Calculated properties

When tetragonal Sr2MnPt4Si3 (P-4m2) is calculated with r²SCAN, the absolute value of the spin moment μS at the Mn site (SOC included) is 3.88 μ_B. We ran r²SCAN on tetragonal Hf2FeNi (P4/mmm) and found that its formation enthalpy is -0.28 eV/atom.